DFT results

MACE-MPA-0 (machine-learned potential) run on Co4Zn (I4/m) finished: c44 = 105.3 GPa, isotropic Poisson ratio (VRH) = 0.329, polycrystalline longitudinal sound velocity = 5.457 km s⁻¹, polycrystalline shear wave velocity = 2.757 km s⁻¹, θD^el = 407.6 K
PET-OMat-S (machine-learned potential) run on Ta3Nb4Co6 (R-3m) finished: c44 = 66.34 GPa, isotropic Poisson ratio (VRH) = 0.309, polycrystalline longitudinal sound velocity = 5.255 km s⁻¹, polycrystalline shear wave velocity = 2.760 km s⁻¹, θD^el = 377.8 K
PET-OMAD-S+D3(BJ) (machine-learned potential) run on InAlSe3 (R3m) finished: c44 = 15.24 GPa, isotropic Poisson ratio (VRH) = 0.301
PET-OMAD-S+D3(BJ) (machine-learned potential) run on Al2S2Te (I41md) finished: c44 = 27.63 GPa, ω_max(Γ) of the simulation cell = 487.1 1/cm, isotropic Poisson ratio (VRH) = 0.180, polycrystalline longitudinal sound velocity = 4.167 km s⁻¹, polycrystalline shear wave velocity = 2.604 km s⁻¹, θD^el = 298.7 K
PET-OMat-S (machine-learned potential) run on Ga2AsBi (I-42d) finished: c44 = 36.12 GPa, isotropic Poisson ratio (VRH) = 0.238
PET-OMat-S (machine-learned potential) run on FeCo6Pd (P3m1) finished: c44 = 46.00 GPa, isotropic Poisson ratio (VRH) = 0.323, polycrystalline longitudinal sound velocity = 5.126 km s⁻¹, polycrystalline shear wave velocity = 2.619 km s⁻¹, θD^el = 385.8 K
Stillinger-Weber (force field) run on ordered Cd0.2Zn0.8Se0.8Te0.2 (R3m) finished: c44 = 22.73 GPa, isotropic Poisson ratio (VRH) = 0.314, polycrystalline longitudinal sound velocity = 4.413 km s⁻¹, polycrystalline shear wave velocity = 2.297 km s⁻¹, θD^el = 262.6 K
EAM (force field) run on Mg3Zr4 (I4/mmm) finished: c44 = 45.73 GPa, isotropic Poisson ratio (VRH) = 0.340, polycrystalline longitudinal sound velocity = 5.036 km s⁻¹, polycrystalline shear wave velocity = 2.482 km s⁻¹, θD^el = 294.6 K
PET-MAD-S 1.6+D3(BJ) (machine-learned potential) run on GeBiTe3 (P-31m) finished: c44 = 11.18 GPa, isotropic Poisson ratio (VRH) = 0.269
PET-OMAD-S (machine-learned potential) run on TaNb2C3 (P4/nmm) finished: c44 = 105.6 GPa, isotropic Poisson ratio (VRH) = 0.283, polycrystalline longitudinal sound velocity = 6.831 km s⁻¹, polycrystalline shear wave velocity = 3.758 km s⁻¹, θD^el = 560.7 K
PET-OMat-S (machine-learned potential) run on Nb3MoAl2C2 (P3m1) finished: c44 = 121.6 GPa, isotropic Poisson ratio (VRH) = 0.246, polycrystalline longitudinal sound velocity = 6.820 km s⁻¹, polycrystalline shear wave velocity = 3.958 km s⁻¹, θD^el = 536.6 K
PET-MAD-S 1.6 (machine-learned potential) run on Nb3Al2 (P4/mbm) finished: c44 = 120.9 GPa, isotropic Poisson ratio (VRH) = 0.240, polycrystalline longitudinal sound velocity = 6.448 km s⁻¹, polycrystalline shear wave velocity = 3.773 km s⁻¹, θD^el = 483.5 K